formula, symmetry, case, functional, remark, result, experiment
ordered Mo₀.₂₅W₀.₇₅O₂, "Pm3̄m, cubic", -, DFT (LDA), "doubtful: a missing or small moment may come from starting with too little spin, or none", net magnetic moment 0.13 μB/atom, -
gadolinium copper oxide (GdCuO₂), "P6₃/mmc, hexagonal", -2% biaxial strain in the (0001) plane, DFT-HSE06, without LO-TO splitting, highest zone-center phonon frequency 726 cm-1, -
6H-SiC, -, +0.5% biaxial strain in the (10-10) plane, LC-ωPBE, -, calculated band gap 7.76 eV, "unstrained SiC (6H, P63mc): band gap = 3.03 eV"
1T-PtS₂, "P3̄m1, trigonal", -, r²SCAN+D3(BJ), -, lattice constant a 3.552 Å; lattice constant c 5.089 Å; density 7.743 g/cm³; mean distance to the nearest neighbour 2.387 Å; mean distance from S to its 3 nearest neighbours 2.387 Å, "a = 3.55 Å (CdI2 type), density = 7.66 g/cm³ (hexagonal, powder)"
Hf-Ir-Cu-Al compound HfIrCuAl, "Imm2, orthorhombic", -, MACE-MPA-0 (machine-learned potential), -, volume 15.5 Å³/atom, -
Au1 C2 P1 Ta4, "P6̄m2, hexagonal", -, DFT (LDA), -, density of states within about 0.2 eV of the Fermi level 0.377 states/eV per atom, -
Br1 Hf1 I5 Rb2, "I4mm, tetragonal", -, DFT-r2SCAN, -, volume 42.7 Å³/atom, -
Al4 As3 N1, "Amm2, orthorhombic", +1% biaxial strain in the (001) plane, DFT-r2SCAN, "doubtful: the average over energy may be far from the value at the Fermi level itself, and can even change the other way", density of states within about 0.2 eV of the Fermi level 0.078 states/eV per atom, -
Ba2 O6 Sb1 Tl1, "I4/m, tetragonal", -, HSE12s+SOC, -, calculated band gap 1.86 eV, -
chalcopyrite CuInTe₂, -, -1.5% biaxial strain in the (110) plane, PBEsol+D3, -, "energy relative to the unstrained cell 3.926 meV/atom; mean in-plane stress, positive in tension -1.420 GPa", -
sodium bismuth hafnium oxide (NaBiHf₂O₆), "R3, rhombohedral", +1% uniaxial strain along [11-20], HSE06+BSE, -, refractive index at 589 nm with excitons 2.334, -
S1 Sn6 Te5, "P3̄m1, trigonal", -4.5% biaxial strain in the (10-10) plane, DFT-r2SCAN, -, lattice constant c 20.74 Å; density 6.502 g/cm³; mean distance to the nearest neighbour 3.042 Å; shortest distance from Te to its first shell of neighbours 3.096 Å; longest distance from Te to its first shell of neighbours 3.204 Å; strain normal to the (10-10) plane 4.433 %, -